O diffusion along the coincidence interface of Mo(110) with TiN(001) (matched at 12:10 surface cells, rotated by 26.2°, TiN strained by -1.9% and -4.1%) was studied in DFT-r2SCAN (remark: this method missed its lab check; an idealized interface; the path in the bulk is nearly flat, and its top is unsure), where its minimum activation energy over directions, referenced to bulk diffusion equals 1.25 eV and its activation enthalpy of s·δ·Dgb relative to volume diffusion, lowest-energy direction equals -1.47 eV.
Within HSE06 on r2SCAN+rVV10 geometries, 2H-stacked MoS2 (P63/mmc) in which arsenic substitutes for 1.56% of the sulfur atoms (impurity density 5.8×10²⁰ cm⁻³) (neutral dopants periodically arranged in the layered bulk, cell fixed to the undoped r2SCAN+rVV10 one, spin-orbit interaction omitted) (remark: not checked against measurements) is found to have a v_doped/v_undoped (band velocity at the Fermi surface, supercell folding corrected) of 0.99, a Fermi-surface spectral weight of the unfolded band of 87 %, an As band character at EF of 3.3 % and a projection of the pristine host band onto the atom the dopant replaces, at the Fermi surface of 0.5 %.
the gas-phase ion-pair formation e⁻ + ZrH(vinyl)3 → Zr(vinyl)3⁺ (rearranged) + H⁻ + e⁻ was studied in ωB97M-V//ωB97X-D3(BJ) (remark: not checked against measurements), where its minimum energy thermochemically required for the reaction at 0 K equals 7.93 eV.
Within r2SCAN+rVV10, the band of the O-H stretch of weakly hydrogen-bonded OH bonded to Si (one mode per cell) at the reacting site before the step O-SiMe3* + SiH(NMe2)3 → O-SiH(NMe2)2* + SiMe3(NMe2) (earlier: SiMe3(NMe2) binds at O-H and loses NMe2 as HNMe2) on low-cristobalite SiO2(101) (single-silanol coverage: 4.9 nm⁻²) (cell area 1.6 nm²) (remark: not checked against measurements) is found to have an IIR per cell (E ⊥ surface) of 17 km/mol.
Within TASK on r2SCAN geometries, molybdenum-doped Zn2SnO4 (P4122) (Mo on 3.12% of Zn sites, 7.7 × 10²⁰ Mo atoms per cm³) (dopants: neutral and periodic, site neighbors: 6 O, lattice: undoped r2SCAN, SOC: off) (remark: not checked against measurements) is found to have an EF − EC of 0.874 eV.
Within r2SCAN+rVV10//rev-vdW-DF2, the reaction CH3CH2OH* → CH2CH2OH* + H* on Ru(0001) precovered with 2.9 CH2CHCH2 per nm² (1.02 nm² cell) (remark: the same calculation in rev-vdW-DF2 missed its lab check on clean surfaces' barriers) is found to have an activation energy from the adsorbed reactant of 0.77 eV and a reverse reaction barrier with respect to separately adsorbed products of 1.11 eV.
Interstitial N in monoclinic ZrO2 (P21/c) (net spin 0 μB at charge +1 and 1 μB at charge 0, in a metastable form at charge +1) was studied in DD-r2SCAN (remark: a lower electronic state was found; one charge is never the lowest (negative U); one vibration describes it poorly; from an extrapolated curve; such values missed their lab check), where its dimensionless Huang–Rhys coupling constant S for the defect relaxing in charge state 0 from its charge +1 geometry equals 120.
Within r2SCAN+rVV10//rev-vdW-DF2, the reaction SiH3CH3* → CH3* + SiH3* on Si-terminated Mo3Si(110) precovered with 5.9 I per nm² (1.35 nm² cell) (remark: the same calculation in rev-vdW-DF2 missed its lab check on clean surfaces' barriers; the layer rearranges into a higher form than its reference, and a lower one may exist; it binds differently on the clean surface) is found to have a TS energy shift, covered minus clean surface, gas-referenced of 1.97 eV.
Within RPBE//r2SCAN+rVV10, the ligand transfer F* + Hacac → acac* + HF, which hands acac to a top Li atom (originally bonded to 5 F) on LiF(100) slab (1.18 nm² surface cell) (remark: not checked against measurements; other bonds change too) is found to have an energy of the adsorbed products relative to the separated reactants, before desorption of 1.63 eV.
Within r2SCAN ΔSCF on r2SCAN+rVV10 geometries, a surface Hf atom (bonded to 6 O, and to Cl of the adsorbate; 3.9 Å below the adsorbate-free surface's top heavy atom) beside intact adsorbed ZrCl4 on amorphous HfO2 with 6.7 F atoms/nm² (coverage 0.84 × 10¹⁴ cm⁻²) (remark: its lab check passed, but had no case like this; one small patch, and a learned potential made the glass; the surface is metastable, as it has a lower form; its calibration, in a metal, may not carry over; a bond of the surface opens; less sure for a transition metal in a compound) is found to have a BE(Hf 4f7/2) relative to E_vac of the surface prior to adsorption (single-line experimental calibration) of 22.44 eV.
Within r2SCAN+rVV10 on r2SCAN geometries, W interstitial in a-Zr2Al2O7 (lowest-energy site per supercell, averaged over supercells) (remark: not checked against measurements; a learned potential made the glass; an electronic state is unsure) is found to have a charge-state transition level (+/0) referenced to the VBM of 3.11 eV.
Within r2SCAN+rVV10, the etch step (*Ge)2(*GeH)Ge(SH) + HF(g) + HF(g) → (*Ge)(*GeH)GeF(SH) + *GeH + HF(g) (HF breaking the Ge-Ge back bond, with a second HF as the proton's relay) on Ge(100)-(2×1), with one SH and one H on each dimer, and every SH on the same side of the row (at a site where one Ge atom starts bonded to S at 2.26, Ge at 2.45, Ge at 2.46, Ge at 2.50 Å, 1.28 nm² cell) is found to have a d(Ge–F) of the new bond in the product of 1.77 Å and a d(Ge–H) of the new bond in the product of 1.53 Å.